According to DFT-PBEsol, a neutral P interstitial in BaYPt2P2 (P-3m1) (24-atom cell) has a DOS within ~0.4 eV of EF of 0.394 states/eV per atom. According to DFT (r2SCAN), a (0 0 1)-oriented surface of LuVO4 (P2/c, monoclinic) (film thickness 5.1 Å) (remark: doubtful: it includes the strain energy of another functional's geometry) has a surface energy γ of 0.57 J m⁻². At the WC level, a (1 0 0)-oriented surface of In2TeS4 (I4/m, tetragonal) (film thickness 7.3 Å) shows an E_vac − E_VBM of 5.73 eV. According to DFT-PBEsol, the point defect V_Ru^0 (6-fold site) in Ta6Ru7 (R-3m, rhombohedral) (in the tantalum-rich limit, using a cell of 52 atoms) has a defect formation energy of 1.76 eV. According to DFT (r2SCAN), a neutral Mo-on-W antisite (next to 4 Mo and 4 W) in W3Mo (P4/mmm) (32-atom cell) has a mean outward relaxation of the nearest neighbours around the defect of -0.002 Å and a maximum host-atom displacement of 0.002 Å. At the hybrid DFT (HSE06) level, a (001) film of LaRuIn4 (thickness: approx. 15 Å, indexing: ordered cell, substitution: Sn for outermost In) shows a vacuum work function of 3.32 eV. At the DFT (r2SCAN) level, VSi2 (P3212) shows a DOS within ~0.4 eV of EF of 0.441 states/eV per atom. According to DFT-PBEsol, CrCo5 (Amm2, orthorhombic) (remark: doubtful) has a cell volume per atom of 10.3 Å³/atom. At the DFT-PBEsol level, a (11-20)-oriented surface of TiTaC (P3m1, trigonal) (film thickness 6.1 Å) shows a surface energy γ of 3.30 J m⁻². According to HISS+SOC, a (1 1 0)-oriented surface of Cs2SrSn2S4 (C2/m, monoclinic) (film thickness 7.9 Å) has an E_vac − E_CBM of 2.13 eV. At the TM level, a (001) film of Cu2Al (about 8 Å thick ({0001} on the underlying hexagonal axes), with In for the outermost Al) shows a vacuum work function of 4.34 eV. At the SevenNet-l3i5 (machine-learned potential) level, La substituting for Ca in Ca2Ni4InSb3 (C222) (1 in 6) shows an energy of substitution of -0.98 eV. At the r2SCAN+D3(BJ) level, the point defect La_i^0 in La2Te5 (Cmcm, orthorhombic) (28 atoms/cell) (remark: doubtful: the cell, or its vacuum, may be too small for this result) shows a DOS within ~0.4 eV of EF of 0.256 states/eV per atom. At the DFT-PBEsol level, InAgGa2S4 (I4/m, tetragonal) shows an alloy formation enthalpy from the I4/mcm parent compounds InGaS2 and AgGaS2 of 11.17 meV per atom. According to r2SCAN+SOC, Mg3Y3PtPd2 (P-62m, hexagonal) (remark: doubtful: it includes the strain energy of another functional's geometry) has a ΔEf of -0.80 eV/atom. According to HISS, a (0 0 1)-oriented surface of SrGa2Al (Pnma, orthorhombic) (film thickness 11.4 Å) has a theoretical E_gap of 0.00 eV.